Calculated properties

- V2RuSi (Ama2): DFT (r2SCAN) ε′(633 nm) 1.9, imaginary permittivity ε″ at 633 nm 33
- HfZrFeRu (F-43m, #216): DFT (r2SCAN) ε′(633 nm) 11, imaginary permittivity ε″ at 633 nm 20
- TaWMo2 (Immm, #71): DFT (r2SCAN) ε′(633 nm) -0.98, imaginary permittivity ε″ at 633 nm 27
- HfNbB2 (Amm2): DFT (r2SCAN) ε′(633 nm) 5.4, imaginary permittivity ε″ at 633 nm 19